| compound | symmetry | theory | volume [Å³/atom] |
|---|---|---|---|
| NiPtO2 | R-3m, No. 166 | r2SCAN | 11 |
| CrTa3S6 | P6322, No. 182 | r²SCAN+rVV10 | 17 |
| Cu2SiTe2Se | Cmc21, No. 36 | r²SCAN+rVV10 | 24 |
| Na2HgS2 | P21/c, No. 14 | r²SCAN+rVV10 | 24 |
| Ca5V3O13 | P63/m, No. 176 | r2SCAN | 14 |
| BeSiSb2 | I-42d, No. 122 | r2SCAN | 25 |
| MnFe4 | Fmmm, No. 69 | revTPSS | 11 |
| Sr2InGe | P21/m | r²SCAN+rVV10 | 32 |